DFT-r2SCAN predicts that Si-doped antipolar orthorhombic Pbca ZrO2 with 6.25% of the cation sites occupied by Si (film constrained in plane to the (001) net of the polar phase, biaxially strained by +2%, own lowest-energy orientation, alloy modeled by one Zr30Si2O64 SQS) (remark: not checked against measurements) has an E − E(monoclinic film) of 110.0 meV per formula unit.